With the Bethe-Salpeter equation for an X-ray absorption spectrum (on r2SCAN's bands), we obtain for orthorhombic Ba4CaCu2O6(CO3) (Amm2, No. 38) (element: O, site: O6) a BSE absorption cross-section at the first O K-edge peak of 1.65 Mb.